Crystal  Space group  System  Theory  Remark  Result
PAsO4  No. 62  freestanding sheet, 1L nanosheet  rev-vdW-DF2  -  cleavage energy 0.84 J/m²
Al2In4P2As3Sb  No. 1  -  DFT (PBEsol)  doubtful: it includes the strain energy of another functional's geometry  energy of formation -0.24 eV per atom
PtPdNi2  Pmmm  -  DFT (PBEsol)  -  net moment 0.54 μB per atom
Bi2S3  No. 166  freestanding sheet, 1L nanosheet  r²SCAN+D3(BJ)  -  ionization potential 6.63 eV